SrMnNiGe<sub>2</sub> (100) [I-4m2], film thickness 6.2 Å by DFT (PBEsol) → work function Φ 3.7 eV
Ca<sub>5</sub>PdAu<sub>4</sub>, (110) film, approximately 8 Å thick, with Cu on the outermost Au sites by DFT (r2SCAN) → work function Φ 2.8 eV
Pd<sub>2</sub>Ni<sub>6</sub>N, (111) film, thickness ≈ 8 Å, indices referred to the ordered cell by DFT-LDA → work function Φ 5.4 eV
Sc<sub>5</sub>ZrN<sub>6</sub> (010) [C2/m], film thickness 9.5 Å by DFT (r2SCAN) → work function Φ 2.3 eV
ScZr<sub>2</sub>Rh<sub>4</sub>Zn (11-20) [R-3m], film thickness 6.7 Å by DFT (PBEsol) → work function Φ 4.2 eV
HfAg4Zn5 [P4/mmm], (110) surface, 4.3 Å film by DFT (r2SCAN) → work function Φ 4.2 eV
Co<sub>4</sub>PdNi (010) [Amm2], film thickness 5.1 Å by DFT (r2SCAN) → work function Φ 4.5 eV
MgTiIrGa (110) [F-43m], film thickness 19.7 Å by DFT (r2SCAN) → work function Φ 4.0 eV
LaIrGe2, (001) film, about 9 Å thick, with Cu for the outermost Ir by DFT (PBEsol) → work function Φ 3.9 eV
Ta5Nb2, (101) film, about 10 Å thick ({710} on the underlying cubic axes), with W for the outermost Ta by TM → work function Φ 3.9 eV
Y<sub>2</sub>PdGa<sub>2</sub> (010) [C2/m], film thickness 6.4 Å by DFT (r2SCAN) → work function Φ 3.8 eV
NbSn (001) [Cmcm], film thickness 11.1 Å by DFT (r2SCAN) → work function Φ 3.7 eV
rhombohedral CoPtNiSi3 [R3m, no. 160], (11-20) surface, slab thickness = 7.4 Å by optB88-vdW (remark: doubtful: the cells may differ in a second way, such as a distortion that only some of them made, so their differences needn't come from the stated change) → work function Φ 4.9 eV
Sc<sub>3</sub>AuGa<sub>2</sub> (110) [P4/mmm], film thickness 4.8 Å by DFT (r2SCAN) → work function Φ 3.9 eV
CaIrSn (100) [P4/nmm], film thickness 6.6 Å by DFT (PBEsol) → work function Φ 3.3 eV
Hf<sub>6</sub>PtTe<sub>2</sub> (10-10) [P-62m], film thickness 19.8 Å by DFT (PBEsol) → work function Φ 3.9 eV